Crystal, Space group, Method, Index of refraction at 589 nm for light polarized perpendicular to the c-axis, Refractive index at 589 nm for light polarized along c
Sc2Te3, P-31c, r2SCAN shifted to the HSE06 gap+SOC, 4.09, 3.21